Computed values

H/Ru(0001) (1 ML, fcc hollow), surface Ru atom (bonded to 2 H and 9 Ru, and to N of the adsorbate; 0.1 Å above the adsorbate-free surface's top heavy atom; one of 2 alike) beside intact adsorbed NH2, adsorption density 0.99 nm⁻²; PBEsol ΔSCF on r2SCAN+rVV10 geometries (remark: at best metastable, as a reacted form is lower; a bond of the surface opens); Ru 3d5/2 XPS peak position on a Fermi-referenced binding-energy scale calibrated with one measured line: 279.98 eV; binding energy offset of the ruthenium 3d5/2 photoemission peak from the substrate's own peak: -0.01 eV
wurtzite AlN (P63mc), P on Al's site, charge -3, spin 1/2, about C1 symmetry, nucleus: N with 4 Al at 1.85 to 1.94 Å, 3.07 Å from the atom with the most spin; r2SCAN on HSE06 geometries (remark: this charge is never the stable one; in a test radical the isotropic part was over 25% off the all-electron value); ¹⁴N isotropic hyperfine coupling constant: 17.2 MHz; ¹⁴N anisotropic hyperfine constant b (A∥ = a + 2b): 1.93 MHz
C54 TiSi2 (Fddd), Ti vacancy defect adjacent to Pd at the Ti position (VTi–PdTi), lowest-energy structure on the migration pathway; RPBE (remark: a rival form or path lies close; not checked against measurements); relaxation volume ΔV_rel: -4.6 Å3
Cl-passivated Si(100)-2×1 with each dimer atom bonded to one Cl, full inhibitor layer of aniline (bound by aniline + Cl* → C6H6N* + HCl), surface cell area 1.18 nm², 3.4 molecules nm⁻²; r2SCAN+rVV10 (remark: this layer may not form); ⟨d(N–Si)⟩ for bonds to the surface: 1.73 Å; average total Bader charge of the largest chemisorbed fragment of a molecule: -0.77 e; Δμ per cell vs. the uninhibited surface (positive for positive end outward): 0.55 e Å
Ga2O3 in the amorphous state, Ga atom (neighbours O at 1.89, 1.92 and 1.97 Å; H at 1.55 Å; nearest metal Ga at 3.12 Å; 1.55 Å from the defect) at interstitial H (charge -1; as H on metal; nearest metals Ga at 1.6 Å, Ga at 2.4 Å, Ga at 2.6 Å, Ga at 2.9 Å and Ga at 2.9 Å); HSE06 on r2SCAN geometries (remark: such values missed their lab check; a learned potential made the glass; the structure isn't a minimum in HSE06; usually not the lowest form at this charge; the sign means little, as η is near 1); ⁷¹Ga NMR quadrupolar coupling parameter C_Q: 17.5 MHz; electric field gradient asymmetry parameter: 0.92
the gas-phase dissociative electron attachment e⁻ + ZrF3(NMe2) → ZrF2(NMe2) + F⁻; ωB97M-V//ωB97X-D3(BJ) (remark: not checked against measurements); 0 K thermochemical limit for the reaction: 3.33 eV
GaN (P63mc), As on N's site at the threading mixed (a+c) dislocation, Burgers vector 1/3⟨11-23⟩, line along [0001], glide plane (1-100), lowest core structure found, one defect per 10.4 Å of line; HSE06 on r2SCAN geometries (remark: the same calculation in r2SCAN missed its lab check in Si; the core shifts or is rebuilt, so it depends on the defects' spacing; may not be converged with the cell's size); Eb to the dislocation (q = 0, Eb > 0 attractive): 4.05 eV; Eb to the dislocation (q = +1, Eb > 0 attractive): 5.02 eV
amorphous In-Ga-Zn oxide (In:Ga:Zn = 2:1:3), O atom (bonded to 1 In and 2 Zn; to 1 In and 3 Zn without the defect; 3.40 Å from the defect) at interstitial H (charge -1; as a hydroxyl; nearest metals Zn at 2.5 Å, Zn at 2.6 Å, In at 2.7 Å, In at 2.9 Å and Zn at 2.9 Å); r2SCAN (remark: such values missed their lab check; a learned potential made the glass; it may ionize in a larger cell; metals trap two of the electrons, and in HSE06 such forms are almost never as stable as charge +1); ¹⁷O quadrupole coupling C_Q (eQV_zz/h): 3.24 MHz; electric field gradient asymmetry parameter: 0.58
MgO, Fe at the Mg position (FeMg), q = +1, S = 5/2, without phonon–carrier scattering, n_def = 1×10²⁰ cm⁻³; r2SCAN + T-matrix and Boltzmann transport (remark: this method missed its lab check on dopants that give free carriers; the defect's scattering is probably a little low; leaves out scattering by the defect's spin or reorientation); average phonon-defect scattering rate at 2 THz due to force-constant changes only: 0.020 ns⁻¹; average phonon-defect scattering rate at 3 THz due to force-constant changes only: 0.096 ns⁻¹; average phonon-defect scattering rate at 4 THz due to force-constant changes only: 0.24 ns⁻¹; average phonon-defect scattering rate at 6 THz due to force-constant changes only: 1.1 ns⁻¹; average phonon-defect scattering rate at 8 THz due to force-constant changes only: 23 ns⁻¹; average phonon-defect scattering rate at 12 THz due to force-constant changes only: 84 ns⁻¹
the aqueous cleavage of the P-O bond of PO(OH)2-OSi(OH)3 (a cluster model of phosphosilicate glass) by F⁻, 3 further explicit waters, etchant at 1 mol/L, associative path; ωB97M-V/SMD//B3LYP-D4 (remark: this method missed its lab check); electronic complexation energy (reactant complex minus separated reactants): -111.6 kJ/mol; ΔE_elec of TS1 (P–F formation, H transfer) vs. separated reactants: -10.5 kJ/mol; Eel(adduct intermediate) − Eel(separated reactants): -27.1 kJ/mol; ΔE(TS2, P–O cleavage + H transfer) vs. separated reactants: -5.3 kJ/mol; ΔEel(separated reactants → product complex): -111.7 kJ/mol
(2×1)-reconstructed Si0.5Ge0.5(100) surface with one H bonded to each dimer atom and 2.4 HF per nm² added afterward, recoil ejection of SiF3 from the surface, surface-normal impulse toward the vacuum on all of SiF3, linked to the slab by 1 Si–Ge bond, its Si located 1.01 Å below the uppermost atom, 1.22 nm² cell at 0 K; r2SCAN (remark: not checked against measurements); rigid separation energy of neutral SiF3 from the surface (no atoms relaxed): 2.96 eV
zirconium-doped tetragonal HfO2 (P42/nmc) at 50% cation substitution, dopants stacked in consecutive adjacent cation planes normal to the polar structure's c axis, Hf16Zr16O64 cell at its equilibrium lattice parameters; PBEsol (remark: not checked against measurements); ⟨ε∞⟩: 5.38
Ge (Fd-3m), Ge knock-on, 4 Ge nearest neighbours, 144-atom supercell at 0 K, initial velocity ~3° from [100] and 52° from the vector to one of those neighbours, aimed to miss the Ge atom 1.5 Å ahead by 1.9 Å; r2SCAN molecular dynamics; maximum PKA displacement at a recoil energy of 17.2 eV: 6.13 Å
gaseous BCl(NMe3), name: chloro(trimethylamine)boron; ωB97M-V without VV10//ωB97X-D3(BJ) (remark: not checked against measurements); mean static electronic polarizability ⟨α⟩: 13.0 Å3
interstitial N in a stack of orthorhombic Hf0.5Zr0.5O2 between W(001) electrodes, 1.5 Å from the electrode's outer plane at interface 1, 7.5×10¹³ per cm²; r2SCAN (remark: one site in one model; not checked against measurements); formation energy with the electron reservoir at the electrode Fermi level and N2 molecules as the atomic reservoir: -2.62 eV
Cp overlayer on the (211) face of iridium, cell cross-section 1.09 nm^2; rev-vdW-DF2; work function at an adsorbate density of 0.9 nm⁻²: 4.72 eV; average Bader charge per adsorbate at a coverage of 0.9 nm⁻²: -0.13 e; work function at an adsorbate density of 1.8 nm⁻²: 4.15 eV; average Bader charge per adsorbate at a coverage of 1.8 nm⁻²: -0.20 e; work function at an adsorbate density of 2.7 nm⁻²: 3.80 eV; average Bader charge per adsorbate at a coverage of 2.7 nm⁻²: -0.22 e